DFT results

Within DFT (PBEsol), zinc-blende BeS (F-43m) is found to have an average lattice thermal conductivity at 300 K of 185.2 W/m-K and a mean phonon thermal conductivity κ_ph at 300 K, excluding phonon-isotope scattering of 205.3 W/m-K.
Within DFT (PBEsol), CdHgTe2 (R3m) (remark: doubtful) is found to have an average lattice thermal conductivity at 300 K of 2.077 W/m-K, a lattice thermal conductivity parallel to c (300 K) of 2.034 W/m-K and a mean phonon thermal conductivity κ_ph at 300 K, excluding phonon-isotope scattering of 2.089 W/m-K.
Within PET-OMat-S (machine-learned potential), AlAs (P4₂/mnm) (-1.2% uniaxial strain along [110]) is found to have an average lattice thermal conductivity at 300 K of 24.70 W/m-K, a κ_L (⊥ c, 300 K) of 20.60 W/m-K, a lattice thermal conductivity parallel to c (300 K) of 32.90 W/m-K and a mean phonon thermal conductivity κ_ph at 300 K, excluding phonon-isotope scattering of 24.70 W/m-K. As measured, unstrained AlAs (F-43m) has a thermal conductivity of 84 W/(m K) (bulk, approximate value).
Within r2SCAN meta-GGA, PbTe₂ (Pa3̄) (remark: doubtful) is found to have an average lattice thermal conductivity at 300 K of 0.546 W/m-K and a mean phonon thermal conductivity κ_ph at 300 K, excluding phonon-isotope scattering of 0.546 W/m-K.
AlGa₃Sb₄ (P4̄3m) (at 8 GPa) was studied in PET-OMAD-S (machine-learned potential), where its average lattice thermal conductivity at 300 K equals 12.33 W/m-K and its mean phonon thermal conductivity κ_ph at 300 K, excluding phonon-isotope scattering equals 12.46 W/m-K.
Hg3ZnS4 (P-43m) was studied in r2SCAN meta-GGA (remark: doubtful), where its average lattice thermal conductivity at 300 K equals 0.735 W/m-K and its mean phonon thermal conductivity κ_ph at 300 K, excluding phonon-isotope scattering equals 0.739 W/m-K.
Within DFT (PBEsol), GaHg₂AgTe₄ (I4̄2m) (remark: doubtful) is found to have an average lattice thermal conductivity at 300 K of 1.269 W/m-K and a lattice thermal conductivity parallel to c (300 K) of 1.082 W/m-K.
Within PET-OMat-S (machine-learned potential), AlSc₂N₃ (P3̄m1) (+1.6% biaxial strain in the (0001) plane) is found to have an average lattice thermal conductivity at 300 K of 12.51 W/m-K, a κ_L (⊥ c, 300 K) of 12.07 W/m-K, a lattice thermal conductivity parallel to c (300 K) of 13.40 W/m-K and a mean phonon thermal conductivity κ_ph at 300 K, excluding phonon-isotope scattering of 12.52 W/m-K.